First-principles data

Compound & Space group & System & Theory & Remark & E$_f$ [eV] \\
\hline
VCuGa$_2$ & P4/mmm, No. 123 & neutral $\mathrm{v_{Ga}}$, 32-atom cell, from the pure elements & HSE & doubtful: it includes the strain energy of another functional's geometry & 2.1 \\
Na$_2$YScSe$_4$ & P2/m, No. 10 & neutral $\mathrm{V_{Y}}$, 32-atom cell, from the pure elements & r²SCAN & - & 9.0 \\
Ga$_2$Al$_3$P$_5$ & I$\bar{4}$m2, No. 119 & neutral $\mathrm{O_{i}}$, 50-atom cell, from the pure elements & r²SCAN & doubtful: the cell isn't fully relaxed & -1.9 \\
La$_5$In$_3$ & C2/c, No. 15 & neutral $\mathrm{V_{In}}$ (next to 2 In and 8 La), 32-atom cell, La-rich & HSE & doubtful: it includes the strain energy of another functional's geometry & 0.8 \\
La$_3$P$_2$S & P$\bar{3}$m1, No. 164 & neutral $\mathrm{V_{La}}$ (next to 3 P and 3 S), 54-atom cell, from the pure elements & GGA-PBEsol & doubtful & 4.7 \\
ZrMo3S5Te3 & P3m1 & neutral Te-on-S antisite (site 2 of 5), 36-atom cell, from the pure elements & MACE-MPA-0 (machine-learned potential) & doubtful: it includes the strain energy of another functional's geometry & 0.9 \\
Pd4PtNiGe3 & P1 & neutral Ge vacancy (site 1 of 3), 27-atom cell, from the pure elements & N12 & doubtful: it includes the strain energy of another functional's geometry & 3.0 \\
FeCo$_3$Si$_4$ & R3, No. 146 & neutral $\mathrm{Co_{Si}}$ (next to 5 Co, 2 Fe and 6 Si), 32-atom cell, from the pure elements & r2SCAN+rVV10 & doubtful: it includes the strain energy of another functional's geometry & 1.2 \\